First-principles data

| Formula | Space group | Theory | Remark | Result |
|---|---|---|---|---|
| Ba2GeO4 | P21/c | DFT-r2SCAN | - | electron effective mass 0.46 electron masses |
| BiHoRb2S4 | P2/m | r²SCAN+rVV10 shifted to the HSE06 gap | 4f levels left out | onset of direct absorption at 1 per μm 3.12 eV; computed onset above band gap 0.36 eV; onset of direct absorption at 10 per μm 3.68 eV; direct absorption at 589 nm 0.00 per μm; efficiency of an ideal solar cell 0.5 μm thick by direct absorption 3.2 % |
| C13H16N4O5 | Cc | r²SCAN+rVV10 shifted to the HSE06 gap | - | refractive index at 589 nm (at 22° from a) 1.60; refractive index at 589 nm (along b) 1.86; refractive index at 589 nm (at 40° from c) 1.96 |
| EuH5Mo | P21/m | DFT-HSE06 | - | computed least direct gap 0.75 eV |